First-principles data

crystal & space group & method & result \\
\hline
LaMg$_{4}$ & I4/m & r²SCAN & La-site V$_{zz}$ -2.43 ×10²¹ V/m²; asymmetry parameter η of the La EFG tensor 0.00; abs(C$_{Q}$) for La 12.1 MHz; highest NQR transition frequency for La 2.60 MHz; Mg-site V$_{zz}$ 0.33 ×10²¹ V/m²; asymmetry parameter η of the Mg EFG tensor 0.59 \\
YScRh4Ga2 & P4/mmm & r²SCAN & Rh-site V$_{zz}$ -0.58 ×10²¹ V/m²; asymmetry parameter η of the Rh EFG tensor 0.83 \\
TlMnAs3S6 & P31c & r²SCAN & As-site V$_{zz}$ -19.2 ×10²¹ V/m²; asymmetry parameter η of the As EFG tensor 0.31; abs(C$_{Q}$) for As 144 MHz; highest NQR transition frequency for As 73.3 MHz \\
Ba2InSnO6 & Fm-3m & r²SCAN & Ba-site V$_{zz}$ 0.00 ×10²¹ V/m²; In-site V$_{zz}$ 0.00 ×10²¹ V/m²; Sn-site V$_{zz}$ 0.00 ×10²¹ V/m²; O-site V$_{zz}$ 6.75 ×10²¹ V/m²; asymmetry parameter η of the O EFG tensor 0.00; abs(C$_{Q}$) for O 4.18 MHz \\
Y$_{2}$MgRh$_{4}$Si$_{3}$ & P$\bar{4}$m2 & r²SCAN & Y-site V$_{zz}$ 3.61 ×10²¹ V/m²; asymmetry parameter η of the Y EFG tensor 0.18; Mg-site V$_{zz}$ 0.29 ×10²¹ V/m²; asymmetry parameter η of the Mg EFG tensor 0.00; abs(C$_{Q}$) for Mg 1.39 MHz; highest NQR transition frequency for Mg 0.418 MHz \\
Ca$_{2}$BiFeO$_{6}$ & C2/m & r2SCAN+U & Ca-site V$_{zz}$ -2.75 ×10²¹ V/m²; asymmetry parameter η of the Ca EFG tensor 0.52; abs(C$_{Q}$) for Ca 2.71 MHz; highest NQR transition frequency for Ca 0.565 MHz; Bi-site V$_{zz}$ -4.24 ×10²¹ V/m²; asymmetry parameter η of the Bi EFG tensor 0.80 \\
CsK5F6 & C2/m & r²SCAN & Cs-site V$_{zz}$ 1.63 ×10²¹ V/m²; asymmetry parameter η of the Cs EFG tensor 0.50; abs(C$_{Q}$) for Cs 0.135 MHz; highest NQR transition frequency for Cs 0.028 MHz \\
Ca$_{2}$GaSn & P2$_{1}$/m & r²SCAN & Ga-site V$_{zz}$ 1.77 ×10²¹ V/m²; asymmetry parameter η of the Ga EFG tensor 0.65; abs(C$_{Q}$) for Ga 7.33 MHz; highest NQR transition frequency for Ga 3.91 MHz; Sn-site V$_{zz}$ 4.61 ×10²¹ V/m²; asymmetry parameter η of the Sn EFG tensor 0.08 \\